According to r²SCAN+U, the double perovskite Ca2NiWO6(010) surface has a specific surface energy of 1.17 J m-2.
According to r²SCAN+rVV10, the NbSi(111) surface (Cmcm) has a specific surface energy of 1.65 J m-2.
According to r2SCAN, the AgMg2AlS4(101) surface (I-42m) has a specific surface energy of 0.66 J m-2.
According to r2SCAN, the Hf4Zn2O(20-1) surface (C2/m) has a specific surface energy of 1.65 J m-2.
At the r2SCAN level, the (001) surface of ThMn2Si2 (I4/mmm) shows a specific surface energy of 1.80 J m-2.
According to r2SCAN, the ThNi2Si2(112) surface (P4/nmm) (spin polarisation off) has a specific surface energy of 1.70 J m-2.
According to r2SCAN, the MoGa2(10-10) surface (P6_222) has a specific surface energy of 1.32 J m-2.
According to r2SCAN, the (110) surface of NaPd3S4 (Pm-3n) (remark: perhaps lowered by a distortion) has a specific surface energy of 0.53 J m-2.
According to r2SCAN, the SrV2O5(101) surface (Pmmn) has a specific surface energy of 0.83 J m-2.
According to r2SCAN, the Cs2LiAsO4(010) surface (Cmc2_1) has a specific surface energy of 0.16 J m-2.
At the r2SCAN level, the Lu4SnN3(10-10) surface (P6_3/mmc) shows a specific surface energy of 1.42 J m-2.
According to r²SCAN+rVV10, the TaW8(211) surface (I4/mmm) has a specific surface energy of 4.18 J m-2.
According to r²SCAN+rVV10, the Ti3BeP2(102) surface (Pnma) has a specific surface energy of 2.35 J m-2.
According to r2SCAN, the MnCu12Ga3(100) surface (P4/mmm) has a specific surface energy of 1.57 J m-2.
At the r²SCAN+rVV10 level, the (100) surface of BiInS (C2/m) shows a specific surface energy of 0.18 J m-2.
According to r2SCAN, the La3O3Se(201) surface (C2/m) has a specific surface energy of 0.66 J m-2.
At the r²SCAN+rVV10 level, the (213) surface of CuZnAuSnSe4 (I-4) shows a specific surface energy of 0.48 J m-2.
At the r²SCAN+rVV10 level, the CuMg3Hg12S16(211) surface (I-43m) shows a specific surface energy of 0.44 J m-2.
At the r2SCAN level, the YPdCu(130) surface (Cmcm) shows a specific surface energy of 1.13 J m-2.
According to r2SCAN, the Ba8Sr7Bi8MgIn8O48(010) surface (P1) (remark: may be polar) has a specific surface energy of 1.09 J m-2.
According to r2SCAN, the LiZrSb(112) surface (P4/nmm) has a specific surface energy of 0.89 J m-2.
At the r²SCAN+rVV10 level, the Hg2CdTe2Se(132) surface (Imm2) shows a specific surface energy of 0.31 J m-2.
According to r²SCAN+rVV10, the DyBiSe3(01-18) surface (R3m) has a specific surface energy of 0.56 J m-2.
At the r²SCAN+rVV10 level, the (110) surface of Cu2GaAlS4 (I-4) shows a specific surface energy of 0.75 J m-2.